First-principles data

[transition-state theory on rev-vdW-DF2//r²SCAN+rVV10] 4H-polytype SiC, (000-1) surface with bilayer steps, remaining dangling bonds terminated by H, reaction H(g) + Cl* → HCl(g) (abstraction by a radical) at a surface Si atom at a step's edge, H* on an Si next to the site, 2.62 nm² cell (remark: r2SCAN+rVV10 missed its lab check on barriers): base-10 logarithm of the per-site rate (s⁻¹, per free site) of barrier crossing from the gas at 1 Torr and 1100 °C = 4.6, base-10 logarithm of the per-site rate (s⁻¹, per free site) of barrier crossing from the gas at 1 Torr and 1350 °C = 4.8, base-10 logarithm of the per-site rate (s⁻¹, per free site) of barrier crossing from the gas at 1 Torr and 1600 °C = 4.9
[transition-state theory on HSE06-D3(BJ)//r²SCAN+rVV10] fluorinated monoclinic HfO2(-111), with 18.3 F per nm², ligand transfer F* + BCl3 → Cl* + BFCl2, which hands Cl to a top Hf atom (originally bonded to 5 F and 3 O; already with 1 Cl in place of as many F), 1.31 nm² cell (remark: r2SCAN+rVV10 missed its lab check on barriers; a lower path may exist; a surface atom is also pulled from its site; the starting surface has a lower form; the surface is metastable, as it has a lower form): log10 of the rate per empty site in s⁻¹ for gas-phase reactant at 1 Torr crossing the barrier at 150 °C = -4.6, log10 of the rate per empty site in s⁻¹ for gas-phase reactant at 1 Torr crossing the barrier at 250 °C = -3.5, log10 of the rate per empty site in s⁻¹ for gas-phase reactant at 1 Torr crossing the barrier at 350 °C = -2.7, log10 of the surface reaction rate constant in s⁻¹ at 150 °C, from the adsorbed state = 0.8, log10 of the surface reaction rate constant in s⁻¹ at 250 °C, from the adsorbed state = 2.9, log10 of the surface reaction rate constant in s⁻¹ at 350 °C, from the adsorbed state = 4.3
[transition-state theory on HSE06-D3(BJ)//r²SCAN+rVV10] otherwise Cl-covered Si(001)-2×1, reaction BCl3(g) → BCl2* + Cl* (dissociative adsorption) at the two atoms of one dimer (bare Si and bare Si), 2.36 nm² cell (remark: r2SCAN+rVV10 missed its lab check on barriers; a barrierless path may exist): log10 reaction rate (s⁻¹ per free site, from the gas, 1 Torr, 400 °C) = 3.7, log10 reaction rate (s⁻¹ per free site, from the gas, 1 Torr, 600 °C) = 3.4, log10 reaction rate (s⁻¹ per free site, from the gas, 1 Torr, 800 °C) = 3.2, log10 reaction rate (s⁻¹ per free site, from the gas, 1 Torr, 1000 °C) = 3.1, base-10 logarithm of the forward reaction rate constant (s⁻¹) from the adsorbed complex at 400 °C = 11.4, base-10 logarithm of the forward reaction rate constant (s⁻¹) from the adsorbed complex at 600 °C = 11.5
[transition-state theory on ωB97M-V//r²SCAN+rVV10 with a CCSD(T) cluster correction] amorphous SiO2 surface with 4.1 OH nm⁻², etch step (*O)2SiF(OH) + HCl(g) → (*O)SiClF(OH) + *OH (HCl breaking the Si-O back bond), starting geometry around one Si atom: Si-F bond of 1.59 Å, Si-O bonds of 1.59, 1.61 and 1.63 Å, in a cell of 1.45 nm² (remark: r2SCAN+rVV10 missed its lab check on barriers; one patch of a glass that a learned potential made; one site of one small amorphous model; the reference surface relaxed to a lower form; the surface is metastable, as it has a lower form): log10 of the rate per empty site in s⁻¹ for gas-phase reactant at 1 Torr crossing the barrier at 25 °C = -17.2, log10 of the rate per empty site in s⁻¹ for gas-phase reactant at 1 Torr crossing the barrier at 250 °C = -8.9, log10 of the rate per empty site in s⁻¹ for gas-phase reactant at 1 Torr crossing the barrier at 600 °C = -4.4, log10 of the surface reaction rate constant in s⁻¹ at 25 °C, from the adsorbed state = -13.3, log10 of the surface reaction rate constant in s⁻¹ at 250 °C, from the adsorbed state = -2.4, log10 of the surface reaction rate constant in s⁻¹ at 600 °C, from the adsorbed state = 3.4
[transition-state theory on RPBE//r²SCAN+rVV10] chlorinated α-Al2O3(0001), with 5.1 terminal Cl and 5.1 bridging OH per nm², etch step *AlCl + *OH + HCl(g) → *AlCl-Cl + H2O(g) (HCl turning OH into H2O), 1.37 nm² cell (remark: not checked against measurements): log10 of the rate per empty site in s⁻¹ for gas-phase reactant at 1 Torr crossing the barrier at 25 °C = -27.9, log10 of the rate per empty site in s⁻¹ for gas-phase reactant at 1 Torr crossing the barrier at 250 °C = -15.0, log10 of the rate per empty site in s⁻¹ for gas-phase reactant at 1 Torr crossing the barrier at 600 °C = -8.1
[transition-state theory on r²SCAN+rVV10] hydrogen-passivated Si0.5Ge0.5(100)-2×1 surface with a single H bonded to every dimer atom, etch step (*Ge)(*GeH)(*Si)SiH + HCl(g) → (*GeH)(*Si)SiHCl + *GeH (HCl breaking the Si-Ge back bond), silicon atom with starting bonds of 1.49 Å to hydrogen, 2.36 Å to silicon and 2.40 and 2.45 Å to germanium, losing the 2.40 Å bond, 1.22 nm² simulation cell (remark: this method missed its lab check on barriers; a lower path may exist; one random arrangement of the alloy): log10 reaction rate (s⁻¹ per free site, from gas, 1 Torr, 25 °C) = -16.1, log10 reaction rate (s⁻¹ per free site, from gas, 1 Torr, 250 °C) = -7.8, log10 reaction rate (s⁻¹ per free site, from gas, 1 Torr, 600 °C) = -3.3, log10 k (k in s⁻¹, reaction from the adsorbed state, 25 °C) = -10.0, log10 k (k in s⁻¹, reaction from the adsorbed state, 250 °C) = -0.6
[transition-state theory on ωB97M-V//r²SCAN+rVV10] clean GaN(10-10) surface, reaction C3H8(g) → CH(CH3)2* + H* (dissociative adsorption; CH(CH3)2 goes to the Ga atom and H to the N atom) at two bonded surface atoms (bare Ga and bare N), 1.32 nm² surface cell (remark: r2SCAN+rVV10 missed its lab check on barriers): base-10 logarithm of the per-site rate (s⁻¹, per free site) of barrier crossing from the gas at 1 Torr and 700 °C = -1.9, base-10 logarithm of the per-site rate (s⁻¹, per free site) of barrier crossing from the gas at 1 Torr and 900 °C = -1.1, base-10 logarithm of the per-site rate (s⁻¹, per free site) of barrier crossing from the gas at 1 Torr and 1100 °C = -0.6, log10 of the surface reaction rate constant in s⁻¹, starting from the adsorbed state, at 700 °C = 6.3, log10 of the surface reaction rate constant in s⁻¹, starting from the adsorbed state, at 900 °C = 7.4, log10 of the surface reaction rate constant in s⁻¹, starting from the adsorbed state, at 1100 °C = 8.2
[transition-state theory on rev-vdW-DF2//r²SCAN+rVV10] β-Si3N4 (0001) surface with NH2 and NH densities of 6.0 and 6.0 nm⁻², respectively, reaction N-Hf(NMe2)3* + NH3 → N-Hf(NH2)(NMe2)2* + HNMe2 (co-reactant's ligand exchange; following N-H* + Hf(NMe2)4 → N-Hf(NMe2)3* + HNMe2; the grafted Hf is bonded to one NH and one NH2 of the surface), 1.50 nm² surface cell (remark: r2SCAN+rVV10 missed its lab check on barriers): base-10 logarithm of the per-site rate (s⁻¹, per free site) of barrier crossing from the gas at 1 Torr and 100 °C = -0.3, base-10 logarithm of the per-site rate (s⁻¹, per free site) of barrier crossing from the gas at 1 Torr and 200 °C = 0.2, base-10 logarithm of the per-site rate (s⁻¹, per free site) of barrier crossing from the gas at 1 Torr and 300 °C = 0.6, base-10 logarithm of the per-site rate (s⁻¹, per free site) of barrier crossing from the gas at 1 Torr and 400 °C = 0.8, log10 of the surface reaction rate constant in s⁻¹, starting from the adsorbed state, at 100 °C = 2.8, log10 of the surface reaction rate constant in s⁻¹, starting from the adsorbed state, at 200 °C = 4.9